Calculated properties

NaCaPt$_4$ intermetallic [F$\bar{4}$3m] by r²SCAN -> density ρ 12.90 g/cm^3, formation energy with respect to competing phases -25 meV/atom, cohesive energy E$_c$ 5.10 eV atom⁻¹, density of states at the Fermi level 0.31 per eV per atom
SnH6S2Cl6 [P321] by r²SCAN+rVV10 -> density ρ 2.49 g/cm^3, formation energy with respect to competing phases -29 meV/atom, cohesive energy E$_c$ 2.76 eV atom⁻¹
NdIrGe [Pnma] by r²SCAN -> density ρ 11.29 g/cm^3, formation energy with respect to competing phases 11 meV/atom, density of states at the Fermi level 0.56 per eV per atom
BaGe$_4$O$_9$ [P321] by r²SCAN -> density ρ 5.10 g/cm^3, formation energy with respect to competing phases -35 meV/atom, cohesive energy E$_c$ 5.18 eV atom⁻¹ [experiment: BaGe4O9 (hexagonal): density 5.09 g/cm³]
Y$_3$RuI$_3$ (yttrium ruthenium iodide) [P2$_1$/m] by r²SCAN -> density ρ 5.44 g/cm^3, formation energy with respect to competing phases -6 meV/atom, cohesive energy E$_c$ 4.35 eV atom⁻¹, density of states at the Fermi level 0.28 per eV per atom
Bi$_3$Se$_4$Br [C2/m] by optB86b-vdW -> density ρ 7.37 g/cm^3, formation energy with respect to competing phases 10 meV/atom
In$_2$Cu$_2$SeS$_3$ [C2] by r²SCAN -> density ρ 5.02 g/cm^3, formation energy with respect to competing phases 3 meV/atom, cohesive energy E$_c$ 3.61 eV atom⁻¹
rock-salt PmN by r²SCAN -> density ρ 7.94 g/cm^3, formation energy with respect to competing phases -274 meV/atom